DFT results

| formula | system | functional | remark | result |
|---|---|---|---|---|
| Hf₀.₅Zr₀.₅O₂ in the tetragonal P42/nmc structure with Lu replacing 18.8% of the cations, charge-balanced by vacancies on 4.69% of the O sites | zero pressure, one Hf₁₃Zr₁₃Lu₆O₆₁ SQS | r2SCAN+rVV10 | this method missed its lab check; the polar phase is strongly distorted; nearer to cubic than to tetragonal | ΔE relative to the polar Pca2_1 phase -48.3 meV per formula unit |
| amorphous In-Zn-O with In:Zn = 1:3 | In atom (bonded to 5 O at 2.01 to 2.27 Å), defect-free quenched configuration #1 | r2SCAN with semicore states | such values missed their lab check, which had only other elements; a learned potential made the glass | ¹¹⁵In quadrupole coupling C_Q (eQV_zz/h) -261 MHz |